Computed values

According to r²SCAN on HSE06 geometries, Li_Al–O_N in w-AlN (charge 0, spin 1/2, about Cs symmetry, nucleus: Li with 3 N at 1.92 to 2.35 Å and 1 O at 2.03 Å, part of the defect, 2.35 Å from the atom with the most spin) (remark: the sign means little, as η is near 1) has a ⁷Li quadrupolar coupling constant C_Q of -0.33 MHz.